compound & space group & case & functional & remark & result \\
\hline
polar Pca2₁ phase of ZrO2 with 6.25 cat.% Tm and compensating vacancies on 1.56% of O sites & - & σ = 0, one Zr30Tm2O63 SQS supercell, coherent polarization reversal with polar/spacer layer exchange & r2SCAN+rVV10 & - & average relative displacement of anions and cations on polarization reversal 0.529 Å; path-averaged Z* per anion -1.97 e \\
Langmuir–Hinshelwood step Zn(C2H5)2* + WOF4* → Zn(C2H5)2F* + WOF3* on W(110) & - & - & rev-vdW-DF2 & this method puts whole depositions too far uphill; an adsorbate has partly split & ΔE_rxn (species adsorbed separately) -0.56 eV \\
a-In–Ga–Zn–O with cation ratio In:Ga:Zn = 1:3:2 & - & O atom (bonded to 1 In, 2 Ga and 1 Zn; 2.69 Å from the defect) at an O vacancy holding one H (charge +1; as H on metal; the missing O was bonded to 1 Ga and 3 Zn; nearest metals Zn at 1.9 Å, Zn at 1.9 Å, Ga at 2.4 Å, Zn at 3.0 Å and Ga at 3.4 Å) & HSE06 on r2SCAN geometries & such values missed their lab check; a learned potential made the glass; the sign means little, as η is near 1 & oxygen-17 quadrupolar coupling C_Q 3.01 MHz \\
β-Si3N4(0001) with 6.0 NH2 and 6.0 NH per nm² & - & etch step (*N)2(*NH)Si(SH) + HCl(g) → (*N)2(*NH)SiCl + H2S(g) (HCl replacing SH), 1.50 nm² cell & transition-state theory on RPBE//r2SCAN+rVV10 & r2SCAN+rVV10 missed its lab check on barriers; a higher saddle may lie on the way; a lower path may exist; the saddle may be that of another motion & log10 of the elementary-step rate per free surface site in s⁻¹ from the gas at p = 1 Torr and T = 250 °C -10.0; log10 of the elementary-step rate per free surface site in s⁻¹ from the gas at p = 1 Torr and T = 600 °C -4.5 \\
diffusion of the interstitial H along the coincidence interface of NiAl(110) with Ru(0001) & - & matched at 8:15 surface cells, rotated by 30°, Ru strained by -0.2% and -2.2% & GGA-PBEsol & the same calculation in r2SCAN missed its lab check; an idealized interface & migration activation energy E_a,m parallel to [001] 0.49 eV; migration activation energy E_a,m parallel to [1-10] 0.39 eV; lowest-direction migration energy relative to bulk -0.17 eV; migration barrier in the easiest direction minus the bulk's, plus the segregation energy -0.79 eV \\
gas-phase oxidative addition Ru(Me-amd)2(CO) + CH3CH2I → Ru(Me-amd)2(C2H5)I(CO) & - & Me-amd: N,N'-dimethylacetamidinate & PW6B95-D3(BJ)//ωB97X-D3(BJ) & the same calculation in ωB97M-V missed its lab check on activation energies; backside and radical paths weren't searched & enthalpy of the singlet transition state relative to the separated reactants at 298 K 48.6 kJ/mol \\
O3 on GaN(0001) carrying Cl at a 3:4 ratio to the top Ga atoms & - & molecularly adsorbed at 0.95 per nm² & r2SCAN+rVV10 & distant slab atoms move, so it may depend on the cell's size; the slab has an unscreened polarization field; at best metastable, as a reacted form is lower in r2SCAN+rVV10 & adsorption-induced deformation energy of the surface 0.69 eV; ΔE_def of the adsorbate 0.22 eV; interaction energy between the distorted adsorbate and distorted surface -1.23 eV; E_c^nl contribution to E_ads -0.22 eV; change in zero-point energy upon adsorption 0.05 eV; maximum harmonic frequency of the adsorbate 1307 cm⁻¹ \\
clean Au(111) single-crystal surface & - & ordered monolayer of the alcohol C8H18O (R-OH → RO* + ½ H2, R = octyl), areal density 5.49 nm⁻², 2-molecule supercell & rev-vdW-DF2 & this kind of calculation missed its lab check; such tilts were far too large; without the herringbone reconstruction & mean θ_tilt (tail axis to surface normal) 25 deg \\
CuLaP2S6 monolayer isostructural with monolayer CuInP2S6 & - & in a form with the mobile ion in the middle plane, moved towards the phosphorus, on the polar form's lattice & LDA & not checked against measurements & total energy referenced to the polar configuration 238.37 meV per 10-atom cell \\
cubic InAs & F-43m & W substitutional on In (W_In), q = +1, spin state 2S = 2 & r²SCAN & - & nearest-neighbor W–As distance (4 As atoms) 2.47 Å \\
one Pb adatom on free-standing monolayer 1H-MoS2 with a 21.8° pentagon-heptagon tilt boundary containing Mo-Mo bonds & - & adatom at its adsorption site, supercell with 120 sheet atoms & r2SCAN+rVV10 & the cell has a second, opposite boundary & highest occupied eigenvalue aligned to the electrostatic vacuum potential on the atom's side -5.23 eV; E_LUMO − E_vac (atom side) -5.00 eV \\
a-In–Ga–Zn–O with cation ratio In:Ga:Zn = 1:3:6 & - & H atom (neighbours Ga at 1.64 Å (which has 3 O), Zn at 2.11 Å (3 O); nearest O at 2.62 and 2.77 Å) at an O vacancy holding one H (charge +1; as H on metal; the missing O was bonded to 1 Ga and 3 Zn; nearest metals Ga at 1.8 Å, Zn at 2.0 Å, Zn at 2.3 Å, Zn at 2.8 Å and Ga at 3.4 Å) & HSE06 on r2SCAN geometries & such values missed their lab check, which had only other elements; a learned potential made the glass & ²H quadrupole coupling constant C_Q 0.069 MHz; electric-field-gradient (EFG) asymmetry η 0.03 \\
intermediate of the gas-phase protolysis Rh(hfac)(CO)2 + N2H4 → Rh(NH2NH)(CO)2 + Hhfac & - & singlet, whose only reacting bonds are the old H-N and the new Rh-N; Hhfac: hexafluoroacetylacetone (enol), hfac: hexafluoroacetylacetonate & ωB97M-V//ωB97X-D3(BJ) & not checked against measurements & H − H(separated reactants) at 298 K 12.7 kJ/mol \\
otherwise clean (2×4)-reconstructed (001) surface of GaP with mixed dimers & - & reaction Cl* → Cl(g) (desorption of a radical) at a surface Ga atom, next to an unterminated P atom, 2.36 nm² supercell & r2SCAN+rVV10 & not checked against measurements & desorption energy 2.80 eV \\
amorphous InGaZnO4 of low density (4.75 g/cm³) & - & Ga atom (neighbours O at 1.78, 1.84, 1.86 and 1.97 Å; nearest metal Ga at 2.94 Å; 3.69 Å from the defect) at an O vacancy with one H 3.6 Å away (charge 0; as H on metal; the missing O was bonded to 1 In, 2 Ga and 1 Zn; the metals nearest to the vacant site are Ga at 1.8 Å, Zn at 2.7 Å, Ga at 3.0 Å, Ga at 3.4 Å and Ga at 3.7 Å) & HSE06 on r2SCAN geometries & not checked against measurements; a learned potential made the glass; this method's Ga and In couplings were 30 to 70% too small in two measured radicals; the isotropic part lacks core polarization; this form is never the stable one in HSE06 & isotropic ⁶⁹Ga hyperfine interaction A_iso 45.5 MHz; gallium-69 principal hyperfine value of least magnitude 42.2 MHz; intermediate-magnitude principal value of the ⁶⁹Ga hyperfine tensor 42.4 MHz; principal ⁶⁹Ga HFCC (largest in magnitude) 51.8 MHz \\
a-In-Ga-O (cation ratio In:Ga = 1:5) & - & Ga atom (bonded to 5 O; 3.28 Å from the defect) at interstitial H (charge -1; as H on metal; nearest metals Ga at 1.5 Å, Ga at 2.3 Å, Ga at 2.9 Å, Ga at 3.3 Å and In at 3.4 Å) & r²SCAN & not checked against measurements; a learned potential made the glass; usually not the lowest form at this charge; without the cell's charged background, about 0.2 eV higher per unit of positive charge; with the core hole its sign may differ & initial-state Ga 1s core-level binding energy shift relative to the Ga average in the defect-free film -0.12 eV; Ga 1s BE shift (initial state only, same atom, defective minus pristine) 0.06 eV \\
CdTe:P (F-43m, N_P = 4.5×10²⁰ cm⁻³, 3.12% of Te sites) & - & without spin-orbit coupling, r2SCAN+rVV10 cell size and shape kept as before doping, periodically spaced neutral dopants & LAK on r2SCAN geometries & the same calculation in HSE06 missed its lab check & blue shift of the absorption edge 0.214 eV; hole optical effective mass 0.635 m₀; bare free-carrier plasmon energy 0.990 eV \\
aluminum-doped wurtzite Zn0.67Mg0.33O (12.5% of the cation sites) with 6.25% compensating cation vacancies & - & zero stress, one Zn23Mg16Al6O48 SQS supercell, coherent switching path through the planar layered-hexagonal structure & r²SCAN & the same calculation in r2SCAN+rVV10 missed its lab check; real films switch at far lower fields & intrinsic E_c from the steepest slope of the path (forward) 11.1 MV/cm; intrinsic E_c from the steepest slope of the path (backward) 10.2 MV/cm \\
wurtzite AlN & - & complex of a Hf substitutional on Al and a Zr substitutional on Al (Hf_Al–Zr_Al), charge -1, spin 1/2, about Cs symmetry, nucleus: N with 3 Al at 1.87 to 1.88 Å, 1 Hf at 2.14 Å and 1 Zr at 2.67 Å, 2.67 Å from the atom with the most spin & HSE06 & - & smallest-magnitude principal value of the ¹⁴N hyperfine tensor -0.44 MHz; intermediate-magnitude principal value of the ¹⁴N hyperfine tensor -1.07 MHz; principal ¹⁴N hyperfine coupling constant of largest magnitude 4.16 MHz; core polarisation term of the ¹⁴N isotropic HFCC -1.53 MHz \\
InN(0001) with co-adsorbed H on surrounding sites & - & reaction AlCH3(g) + NH2* → NH(AlH(CH3))* (insertion in a surface bond) at a surface In atom, three out of four top-layer atoms carry H, as does an In next to the site, 1.30 nm² simulation cell & RPBE//r2SCAN+rVV10 & not checked against measurements; the path was followed in a higher electronic state; the surface rearranged as it relaxed & apparent activation energy (TS relative to the separated reactants) -1.57 eV; reverse barrier from an intermediate 0.74 eV \\
isolated Mg adatom on Ru(0001) at an A step (square microfacet) & - & - & GGA-PBEsol & the same calculation in r2SCAN+rVV10 missed its lab check on metal adatoms & E_ads at the step foot (vs. free atom, negative = bound) -3.292 eV \\
polar Pca2₁ phase of HfO2 with 6.25 cat.% Y and compensating vacancies on 1.56% of O sites & - & +1% biaxial strain relative to the polar phase's (001) plane, lowest-energy orientation for this phase, one Hf30Y2O63 SQS cell & r2SCAN+rVV10 & not checked against measurements & energy referenced to the polar Pca21 film -5.9 meV per formula unit \\
N on an O site at the (011) twin boundary of monoclinic HfO2 & - & q = -1, boundary area per solute 1.13 nm² & r²SCAN & not checked against measurements; no finite-size charge correction; the two grains differ in potential & lowest segregation energy, referenced to a substitutional site in bulk HfO2 (negative values favour segregation) -0.53 eV \\
HfB2 & P6/mmm & interstitial C, most stable site, C next to 2 B, C taken from CH4 with release of H2 & RPBE on rescaled r2SCAN geometries & not checked against measurements & solution energy without ZPE correction 6.46 eV; solution energy including r2SCAN zero-point energy 5.97 eV \\